First-principles data

DFT-r2SCAN gives RuRh2Pt6 [C2/m] a 46 component of the elastic stiffness tensor in Voigt notation of 4.0 GPa.
DFT-r2SCAN predicts that GaRuO4 [P21/c] has a V_zz at the Ga nucleus of 2.38 ×10²¹ V/m², a (V_xx − V_yy)/V_zz at the Ga site of 0.34, a magnitude of e²qQ/h at the Ga site of 9.85 MHz, a highest zero-field quadrupole resonance frequency of the Ga nuclei of 5.02 MHz, a V_zz at the Ru nucleus of -5.68 ×10²¹ V/m² and a (V_xx − V_yy)/V_zz at the Ru site of 0.75.